compound, symmetry, method, average volume per atom [Å³ per atom]
Ge₄IrPd, "P4/mmm, #123", MACE-MPA-0 (machine-learned potential), 18.1